When a free-standing (100) film of 6 cation layers cut from antipolar orthorhombic (Pbca) Hf0.5Zr0.5O2 (indexed on a 10.0 × 5.2 × 5.1 Å cell, Hf and Zr in alternate planes, with 2 × (O added as a peroxide) on each face per 27 Å² cell) is calculated with r²SCAN+rVV10 (remark: not checked against measurements), the average Bader charge per cation in cation layer 1 from each surface, both sides averaged is 2.59 e, the average Bader charge per cation in cation layer 2 from each surface, both sides averaged is 2.67 e and the average Bader charge per cation in cation layer 3 from each surface, both sides averaged is 2.67 e.